DFT results

1. thallium indium disulfide-III, at T = 300 K: r²SCAN median MFP of heat-carrying phonons 4.7 nm, median phonon group velocity (heat-carrying modes) 1.8 km/s, median phonon scattering time for heat-carrying modes 3.2 ps
2. GdYV2O8 (I-4m2), at T = 600 K: r²SCAN median MFP of heat-carrying phonons 15 nm, median phonon group velocity (heat-carrying modes) 3.2 km/s, median phonon scattering time for heat-carrying modes 4.1 ps
3. MoO3 (molybdenum(VI) oxide) (P6_3), at T = 600 K: r²SCAN median MFP of heat-carrying phonons 15 nm, median phonon group velocity (heat-carrying modes) 3.2 km/s, median phonon scattering time for heat-carrying modes 4.1 ps
4. Ba2TaAs3 (Cmcm), at 300 K: r2SCAN+rVV10 median MFP of heat-carrying phonons 17 nm, median phonon group velocity (heat-carrying modes) 1.8 km/s, median phonon scattering time for heat-carrying modes 9.9 ps
5. LuNbO4 (lutetium niobate) (P2/c), at T = 300 K: r²SCAN median MFP of heat-carrying phonons 25 nm, median phonon group velocity (heat-carrying modes) 2.8 km/s, median phonon scattering time for heat-carrying modes 7.5 ps
6. FeCrV4O12 (C2), at T = 300 K: r2SCAN+U median MFP of heat-carrying phonons 34 nm, median phonon group velocity (heat-carrying modes) 3.1 km/s, median phonon scattering time for heat-carrying modes 9.4 ps
7. gamma-erbium disilicate, at T = 300 K: r²SCAN median MFP of heat-carrying phonons 58 nm, median phonon group velocity (heat-carrying modes) 2.9 km/s, median phonon scattering time for heat-carrying modes 16 ps
8. MnSc2O4 (Fd-3m), at 600 K: r2SCAN+U median MFP of heat-carrying phonons 43 nm, median phonon group velocity (heat-carrying modes) 3.8 km/s, median phonon scattering time for heat-carrying modes 11 ps
9. K2B2S7 (C2/c), at T = 300 K: r²SCAN median MFP of heat-carrying phonons 14 nm, median phonon group velocity (heat-carrying modes) 2.2 km/s, median phonon scattering time for heat-carrying modes 6.1 ps
10. Ba2AlRuO6 (R-3m), at T = 600 K: r²SCAN median MFP of heat-carrying phonons 15 nm, median phonon group velocity (heat-carrying modes) 2.9 km/s, median phonon scattering time for heat-carrying modes 5.3 ps
11. Cr2MoO6 (P4_2/mnm), at T = 600 K: r2SCAN+U median MFP of heat-carrying phonons 28 nm, median phonon group velocity (heat-carrying modes) 4.2 km/s, median phonon scattering time for heat-carrying modes 5.5 ps
12. PdAu2O4 (P4/ncc), at T = 600 K: r²SCAN median MFP of heat-carrying phonons 25 nm, median phonon group velocity (heat-carrying modes) 2.4 km/s, median phonon scattering time for heat-carrying modes 11 ps
13. Ba2ZrTiN4 (P4mm), at 600 K: r²SCAN median MFP of heat-carrying phonons 12 nm, median phonon group velocity (heat-carrying modes) 2.5 km/s, median phonon scattering time for heat-carrying modes 4.8 ps
14. MgNiF6 (R-3), at 600 K: r2SCAN+U median MFP of heat-carrying phonons 15 nm, median phonon group velocity (heat-carrying modes) 3.4 km/s, median phonon scattering time for heat-carrying modes 4.0 ps
15. LaErO3 (Pnma), at T = 300 K: r²SCAN median MFP of heat-carrying phonons 27 nm, median phonon group velocity (heat-carrying modes) 2.7 km/s, median phonon scattering time for heat-carrying modes 7.8 ps
16. Gd3GaO6 (Cmc2_1), at T = 600 K: r²SCAN median MFP of heat-carrying phonons 28 nm, median phonon group velocity (heat-carrying modes) 2.6 km/s, median phonon scattering time for heat-carrying modes 8.7 ps
17. Ba3HfV2O9 (C2), at T = 600 K: r2SCAN+U median MFP of heat-carrying phonons 18 nm, median phonon group velocity (heat-carrying modes) 3.0 km/s, median phonon scattering time for heat-carrying modes 5.3 ps
18. Sr6TeSe2S3 (C2/m), at T = 300 K: r2SCAN+rVV10 median MFP of heat-carrying phonons 44 nm, median phonon group velocity (heat-carrying modes) 2.3 km/s, median phonon scattering time for heat-carrying modes 18 ps
19. ordered Ga0.25Al0.75Sb (P-43m), at T = 300 K: r2SCAN+rVV10 median MFP of heat-carrying phonons 750 nm, median phonon group velocity (heat-carrying modes) 2.5 km/s, median phonon scattering time for heat-carrying modes 340 ps
20. Mg6ZnCoO8 (P4/mmm), at T = 600 K: r2SCAN+U median MFP of heat-carrying phonons 52 nm, median phonon group velocity (heat-carrying modes) 5.2 km/s, median phonon scattering time for heat-carrying modes 12 ps
21. In2AlN3 (Cmc2_1), at T = 600 K: r²SCAN median MFP of heat-carrying phonons 160 nm, median phonon group velocity (heat-carrying modes) 3.3 km/s, median phonon scattering time for heat-carrying modes 45 ps
22. tetradymite (Bi2Te2S) (R-3m), at 600 K: r2SCAN+rVV10 median MFP of heat-carrying phonons 18 nm, median phonon group velocity (heat-carrying modes) 1.4 km/s, median phonon scattering time for heat-carrying modes 13 ps
23. CaCuGeO4·H2O (P2_1/c), at T = 600 K: r²SCAN median MFP of heat-carrying phonons 15 nm, median phonon group velocity (heat-carrying modes) 3.0 km/s, median phonon scattering time for heat-carrying modes 4.8 ps
24. BaRhF5 (P2_12_12_1), at T = 600 K: r²SCAN median MFP of heat-carrying phonons 5.1 nm, median phonon group velocity (heat-carrying modes) 2.0 km/s, median phonon scattering time for heat-carrying modes 2.2 ps
25. ZrS2 (zirconium(IV) sulfide) (R-3m), at T = 300 K: r2SCAN+rVV10 median MFP of heat-carrying phonons 55 nm, median phonon group velocity (heat-carrying modes) 3.6 km/s, median phonon scattering time for heat-carrying modes 13 ps
26. Ca2P2Se6 (R-3), at 600 K: r2SCAN+rVV10 median MFP of heat-carrying phonons 13 nm, median phonon group velocity (heat-carrying modes) 1.8 km/s, median phonon scattering time for heat-carrying modes 6.1 ps
27. Li2SrSnS4 (I-42m), at T = 300 K: r²SCAN median MFP of heat-carrying phonons 17 nm, median phonon group velocity (heat-carrying modes) 2.4 km/s, median phonon scattering time for heat-carrying modes 6.4 ps
28. rhombohedral BTO, at T = 600 K: r²SCAN median MFP of heat-carrying phonons 11 nm, median phonon group velocity (heat-carrying modes) 3.3 km/s, median phonon scattering time for heat-carrying modes 2.8 ps
29. CuInAl4S8 (R3m), at T = 600 K: r²SCAN median MFP of heat-carrying phonons 40 nm, median phonon group velocity (heat-carrying modes) 3.3 km/s, median phonon scattering time for heat-carrying modes 8.9 ps
30. CsCu3O2 (P-3m1), at T = 300 K: r²SCAN median MFP of heat-carrying phonons 3.4 nm, median phonon group velocity (heat-carrying modes) 1.4 km/s, median phonon scattering time for heat-carrying modes 2.4 ps
31. ordered Mg0.5Zn0.5Se (Pmn2_1), at T = 600 K: r2SCAN+rVV10 median MFP of heat-carrying phonons 49 nm, median phonon group velocity (heat-carrying modes) 2.2 km/s, median phonon scattering time for heat-carrying modes 21 ps
32. KDyS2 (R-3m), at 600 K: r2SCAN+rVV10 median MFP of heat-carrying phonons 12 nm, median phonon group velocity (heat-carrying modes) 2.3 km/s, median phonon scattering time for heat-carrying modes 5.3 ps